DFT results

- TaTiMo4 (P-3m1): DFT-r2SCAN ρλ along the c-axis 7.356 10⁻¹⁶ Ω m²
- CaTiIr₂Ge (I4̄m2): DFT (LDA) average volume per atom 18 Å3/atom
- PbZn4SeTe4 (R3m): DFT-HSE06 average volume per atom 31 Å3/atom
- rock-salt AgCl (Fm-3m): AFQMC cohesive energy Ec 2.792 eV per atom [measured: cohesive energy = 533.3 kJ/mol (enthalpy of atomisation at 298 K)]
- Ta₅Pd (P4/mmm): PBEsol+DMFT calculated band gap 0.0 eV
- Al₂WMo (P4mm): DFT-PBEsol c13 135.0 GPa, c33 281.9 GPa, c44 138.1 GPa, isotropically averaged Drude plasma energy 4.462 eV, in-plane Drude plasma frequency 4.897 eV, c-axis unscreened plasma energy 3.430 eV
- Ta4AuC2S (P-6m2): DFT-r2SCAN bulk resistivity at room temperature 39 μΩ cm
- BaK₂HfSe₃S (P1): DFT-HSE06 (remark: doubtful: it includes the strain energy of another functional's geometry) E_form -1.7 eV per atom
- Ti2W2Ru (I4/mmm): PET-OMat-S (machine-learned potential) c44 77.32 GPa, Hill-averaged Poisson ratio 0.315, speed of sound (longitudinal, polycrystalline) 5.234 km s⁻¹, transverse sound velocity vt of the polycrystalline aggregate 2.721 km s⁻¹, Debye temperature from elastic constants 363.4 K
- ScGa₄N₅ (I4̄m2): PET-OMat-S+D3(BJ) (machine-learned potential) (remark: without LO-TO splitting) ω_max(Γ) 714 cm-1
- ZrNiSi (P63mc): SOGGA N(E) within ~0.2 eV of EF 0.266 states/eV per atom
- Mg₂Hg₅Se₂Te₅ (R3m): DFT-HSE06 calculated band gap 0.0 eV
- K₂Cd₂OSe₂ (C2/m): DFT (LDA) (remark: without LO-TO splitting) ω_max(Γ) 583 cm-1
- Sr₂GeS₄ (P2₁/m): DFT-r2SCAN cell length a 6.737 Å, lattice parameter b 6.725 Å, c 8.246 Å, density 3.517 g/cm^3, ⟨dNN⟩ 2.433 Å, β angle of the conventional unit cell 108.1 degrees [measured: density = 3.56 g/cm³ (monoclinic, calculated from X-ray cell)]
- SrBi₂ZrO₆ (R3), at 8 GPa: DFT-PBEsol average volume per atom 14 Å3/atom
- Sc₂HfN₃ (I4/mmm): DFT-PBEsol E_form -2.1 eV per atom